- barium strontium niobium oxide (Ba3SrNb2O9) in P-3m1, No. 164, p-type carriers: HSE06 + spin-orbit coupling peak τ-scaled power factor σS²/τ at room temperature 27 ×10¹⁰ W/(m K² s), peak τ-scaled power factor σS²/τ at 600 K 40 ×10¹⁰ W/(m K² s), peak τ-scaled power factor σS²/τ at 900 K 46 ×10¹⁰ W/(m K² s)
- NaClO3 in P213, electrons: HSE06 + spin-orbit coupling (remark: The electrons are so heavy that they may hop rather than move in bands, which the calculation assumes) peak τ-scaled power factor σS²/τ at room temperature 16 ×10¹⁰ W/(m K² s), peak τ-scaled power factor σS²/τ at 600 K 15 ×10¹⁰ W/(m K² s), peak τ-scaled power factor σS²/τ at 900 K 15 ×10¹⁰ W/(m K² s)
- BaO in P63/mmc, holes: r2SCAN + spin-orbit coupling peak τ-scaled power factor σS²/τ at room temperature 22 ×10¹⁰ W/(m K² s), peak τ-scaled power factor σS²/τ at 600 K 55 ×10¹⁰ W/(m K² s), peak τ-scaled power factor σS²/τ at 900 K 79 ×10¹⁰ W/(m K² s)
- AgBS2 in I-42d, No. 122, electron carriers: r2SCAN + spin-orbit coupling maximum PF/τ at room temperature with a Seebeck coefficient of at least 100 μV/K in magnitude 2.5 ×10¹⁰ W/(m K² s), maximum PF/τ at 600 K with a Seebeck coefficient of at least 100 μV/K in magnitude 7.2 ×10¹⁰ W/(m K² s), maximum PF/τ at 900 K with a Seebeck coefficient of at least 100 μV/K in magnitude 24 ×10¹⁰ W/(m K² s)
- BiScTeO6 in P-31c, electrons: r2SCAN + spin-orbit coupling maximum PF/τ at room temperature with a Seebeck coefficient of at least 100 μV/K in magnitude 3.5 ×10¹⁰ W/(m K² s)
- magnesium zinc selenide (MgZn7Se8) in F-43m, No. 216, p-type carriers: r2SCAN + spin-orbit coupling maximum PF/τ at room temperature with a Seebeck coefficient of at least 100 μV/K in magnitude 7.1 ×10¹⁰ W/(m K² s)
- BaCaAg2P2 in P-3m1, electrons: r2SCAN + spin-orbit coupling (remark: The undoped crystal's own electrons and holes change the coefficient by 10 μV/K or more up to 10¹⁸ per cm³ at 300 K, up to 10¹⁹ at 600 K and up to 10²⁰ at 900 K, and the second set's often at heavier doping and lower temperature too. Those values, of which some even have their sign reversed, hang on the gap, and on giving electrons and holes the same relaxation time. r2SCAN usually makes a gap too narrow. HSE06 gives these bands a gap of 0.56 eV) maximum PF/τ at room temperature with a Seebeck coefficient of at least 100 μV/K in magnitude 14 ×10¹⁰ W/(m K² s)
- rock-salt ScAs in Fm-3m, electrons: HSE06 + spin-orbit coupling peak τ-scaled power factor σS²/τ at room temperature 1.1 ×10¹⁰ W/(m K² s), peak τ-scaled power factor σS²/τ at 600 K 4.2 ×10¹⁰ W/(m K² s), peak τ-scaled power factor σS²/τ at 900 K 9.1 ×10¹⁰ W/(m K² s)
- barium zinc hafnium sulfide (Ba2ZnHfS5) in Cmc21, No. 36, electron carriers: r2SCAN + spin-orbit coupling peak τ-scaled power factor σS²/τ at room temperature 6.3 ×10¹⁰ W/(m K² s), peak τ-scaled power factor σS²/τ at 600 K 14 ×10¹⁰ W/(m K² s), peak τ-scaled power factor σS²/τ at 900 K 21 ×10¹⁰ W/(m K² s)
- marcasite-type RuTe2 in Pnnm, holes: r2SCAN + spin-orbit coupling (remark: The undoped crystal's own electrons and holes change the coefficient by 10 μV/K or more up to 10¹⁸ per cm³ at 600 K and up to 10¹⁹ at 900 K, and the second set's often at heavier doping and lower temperature too. Those values hang on the gap, and on giving electrons and holes the same relaxation time. r2SCAN usually makes a gap too narrow. HSE06 gives these bands a gap of 0.97 eV) peak τ-scaled power factor σS²/τ at room temperature 5.2 ×10¹⁰ W/(m K² s), peak τ-scaled power factor σS²/τ at 600 K 17 ×10¹⁰ W/(m K² s), peak τ-scaled power factor σS²/τ at 900 K 37 ×10¹⁰ W/(m K² s)
- lithium strontium nitride (LiSrN) in P42/mmc, No. 131, p-type carriers: HSE06 + spin-orbit coupling peak τ-scaled power factor σS²/τ at room temperature 6.3 ×10¹⁰ W/(m K² s), peak τ-scaled power factor σS²/τ at 600 K 15 ×10¹⁰ W/(m K² s), peak τ-scaled power factor σS²/τ at 900 K 28 ×10¹⁰ W/(m K² s)
- barium hexafluoronickelate(IV) (BaNiF6) in R-3m, No. 166, p-type carriers: r2SCAN+U + spin-orbit coupling peak τ-scaled power factor σS²/τ at room temperature 10 ×10¹⁰ W/(m K² s), peak τ-scaled power factor σS²/τ at 600 K 19 ×10¹⁰ W/(m K² s), peak τ-scaled power factor σS²/τ at 900 K 21 ×10¹⁰ W/(m K² s)
- Sn2B2O5 in P1, No. 1, p-type carriers: r2SCAN + spin-orbit coupling (remark: The holes are so heavy that they may hop rather than move in bands, which the calculation assumes) peak τ-scaled power factor σS²/τ at room temperature 8.3 ×10¹⁰ W/(m K² s), peak τ-scaled power factor σS²/τ at 600 K 6.8 ×10¹⁰ W/(m K² s), peak τ-scaled power factor σS²/τ at 900 K 6.1 ×10¹⁰ W/(m K² s)
- strontium scandium oxide (Sr3Sc4O9) in R3, No. 146, p-type carriers: HSE06 + spin-orbit coupling (remark: The holes are so heavy that they may hop rather than move in bands, which the calculation assumes) peak τ-scaled power factor σS²/τ at room temperature 16 ×10¹⁰ W/(m K² s), peak τ-scaled power factor σS²/τ at 600 K 20 ×10¹⁰ W/(m K² s), peak τ-scaled power factor σS²/τ at 900 K 22 ×10¹⁰ W/(m K² s)
- silicon monotelluride (SiTe) in Cmc21, No. 36, electron carriers: r2SCAN + spin-orbit coupling (remark: The undoped crystal's own electrons and holes change the coefficient by 10 μV/K or more up to 10¹⁸ per cm³ at 600 K and up to 10¹⁹ at 900 K, and the second set's often at heavier doping and lower temperature too. Those values hang on the gap, and on giving electrons and holes the same relaxation time. r2SCAN usually makes a gap too narrow. HSE06 gives these bands a gap of 0.91 eV) maximum PF/τ at 600 K with a Seebeck coefficient of at least 100 μV/K in magnitude 16 ×10¹⁰ W/(m K² s), maximum PF/τ at 900 K with a Seebeck coefficient of at least 100 μV/K in magnitude 33 ×10¹⁰ W/(m K² s)
- chalcopyrite AgGaSe2 in I-42d, holes: r2SCAN + spin-orbit coupling (remark: The undoped crystal's own electrons and holes change the coefficient by 10 μV/K or more up to 10¹⁸ per cm³ at 900 K, and the second set's often at heavier doping and lower temperature too. Those values hang on the gap, and on giving electrons and holes the same relaxation time. r2SCAN usually makes a gap too narrow. HSE06 gives these bands a gap of 1.37 eV) maximum PF/τ at room temperature with a Seebeck coefficient of at least 100 μV/K in magnitude 8.3 ×10¹⁰ W/(m K² s)
- SrNiTeO6 in P312, electrons: r2SCAN+U + spin-orbit coupling peak τ-scaled power factor σS²/τ at room temperature 13 ×10¹⁰ W/(m K² s), peak τ-scaled power factor σS²/τ at 600 K 23 ×10¹⁰ W/(m K² s), peak τ-scaled power factor σS²/τ at 900 K 24 ×10¹⁰ W/(m K² s)
- CsI in Fm-3m, electrons: HSE06 + spin-orbit coupling peak τ-scaled power factor σS²/τ at room temperature 6.8 ×10¹⁰ W/(m K² s), peak τ-scaled power factor σS²/τ at 600 K 25 ×10¹⁰ W/(m K² s), peak τ-scaled power factor σS²/τ at 900 K 51 ×10¹⁰ W/(m K² s)
- RuSbS in P21/c, No. 14, p-type carriers: HSE06 + spin-orbit coupling maximum PF/τ at room temperature with a Seebeck coefficient of at least 100 μV/K in magnitude 15 ×10¹⁰ W/(m K² s)
- α-plumbous fluoride in Pnma, No. 62, electron carriers: r2SCAN + spin-orbit coupling maximum PF/τ at room temperature with a Seebeck coefficient of at least 100 μV/K in magnitude 15 ×10¹⁰ W/(m K² s)
- LaAsTe in Pnma, No. 62, p-type carriers: HSE06 + spin-orbit coupling peak τ-scaled power factor σS²/τ at room temperature 11 ×10¹⁰ W/(m K² s), peak τ-scaled power factor σS²/τ at 600 K 23 ×10¹⁰ W/(m K² s), peak τ-scaled power factor σS²/τ at 900 K 33 ×10¹⁰ W/(m K² s)
- La2N2S in C2/c, No. 15, p-type carriers: HSE06 + spin-orbit coupling peak τ-scaled power factor σS²/τ at room temperature 23 ×10¹⁰ W/(m K² s), peak τ-scaled power factor σS²/τ at 600 K 47 ×10¹⁰ W/(m K² s), peak τ-scaled power factor σS²/τ at 900 K 74 ×10¹⁰ W/(m K² s)
- La2TeS2 in P-3m1, No. 164, electron carriers: HSE06 + spin-orbit coupling peak τ-scaled power factor σS²/τ at room temperature 6.1 ×10¹⁰ W/(m K² s), peak τ-scaled power factor σS²/τ at 600 K 17 ×10¹⁰ W/(m K² s), peak τ-scaled power factor σS²/τ at 900 K 32 ×10¹⁰ W/(m K² s)
- Zn3In2Te6 in R3, electrons: HSE06 + spin-orbit coupling maximum PF/τ at room temperature with a Seebeck coefficient of at least 100 μV/K in magnitude 1.5 ×10¹⁰ W/(m K² s)
- BaCa2MgSi2O8 in P-3, No. 147, electron carriers: HSE06 + spin-orbit coupling peak τ-scaled power factor σS²/τ at room temperature 2.6 ×10¹⁰ W/(m K² s), peak τ-scaled power factor σS²/τ at 600 K 7.7 ×10¹⁰ W/(m K² s), peak τ-scaled power factor σS²/τ at 900 K 14 ×10¹⁰ W/(m K² s)
- SrPdP2O7 in Imma, No. 74, electron carriers: r2SCAN + spin-orbit coupling (remark: The undoped crystal's own electrons and holes change the coefficient by 10 μV/K or more up to 10¹⁸ per cm³ at 600 K and up to 10²⁰ at 900 K, and the second set's often at heavier doping and lower temperature too. Those values, of which some even have their sign reversed, hang on the gap, and on giving electrons and holes the same relaxation time. r2SCAN usually makes a gap too narrow. HSE06 gives these bands a gap of 2.55 eV; The electrons are so heavy that they may hop rather than move in bands, which the calculation assumes) peak τ-scaled power factor σS²/τ at room temperature 5.8 ×10¹⁰ W/(m K² s), peak τ-scaled power factor σS²/τ at 600 K 6.3 ×10¹⁰ W/(m K² s), peak τ-scaled power factor σS²/τ at 900 K 5.8 ×10¹⁰ W/(m K² s)
- Na2PtC2 in P-3m1, electrons: r2SCAN + spin-orbit coupling (remark: The undoped crystal's own electrons and holes change the coefficient by 10 μV/K or more up to 10¹⁸ per cm³ at 300 K, up to 10¹⁹ at 600 K and up to 10²⁰ at 900 K, and the second set's often at heavier doping and lower temperature too. Those values hang on the gap, and on giving electrons and holes the same relaxation time. r2SCAN usually makes a gap too narrow. HSE06 gives these bands a gap of 0.62 eV) maximum PF/τ at 900 K with a Seebeck coefficient of at least 100 μV/K in magnitude 33 ×10¹⁰ W/(m K² s)
- pyrite-type tin(IV) oxide, electron carriers: HSE06 + spin-orbit coupling peak τ-scaled power factor σS²/τ at room temperature 1.8 ×10¹⁰ W/(m K² s), peak τ-scaled power factor σS²/τ at 600 K 5.0 ×10¹⁰ W/(m K² s), peak τ-scaled power factor σS²/τ at 900 K 9.0 ×10¹⁰ W/(m K² s)
- defect chalcopyrite CdGa2Te4 in I-4, electrons: HSE06 + spin-orbit coupling peak τ-scaled power factor σS²/τ at room temperature 12 ×10¹⁰ W/(m K² s), peak τ-scaled power factor σS²/τ at 600 K 38 ×10¹⁰ W/(m K² s), peak τ-scaled power factor σS²/τ at 900 K 66 ×10¹⁰ W/(m K² s)
- LuBi2O4Cl in P4/mmm, No. 123, p-type carriers: r2SCAN + spin-orbit coupling peak τ-scaled power factor σS²/τ at room temperature 13 ×10¹⁰ W/(m K² s), peak τ-scaled power factor σS²/τ at 600 K 36 ×10¹⁰ W/(m K² s), peak τ-scaled power factor σS²/τ at 900 K 53 ×10¹⁰ W/(m K² s)
- scandium iridium silicide (ScIr3Si7) in R-3c, No. 167, p-type carriers: HSE06 + spin-orbit coupling peak τ-scaled power factor σS²/τ at room temperature 1.4 ×10¹⁰ W/(m K² s), peak τ-scaled power factor σS²/τ at 600 K 5.5 ×10¹⁰ W/(m K² s), peak τ-scaled power factor σS²/τ at 900 K 12 ×10¹⁰ W/(m K² s)
- SnGeS2 in Pmc21, No. 26, electron carriers: HSE06 + spin-orbit coupling maximum PF/τ at 600 K with a Seebeck coefficient of at least 100 μV/K in magnitude 22 ×10¹⁰ W/(m K² s)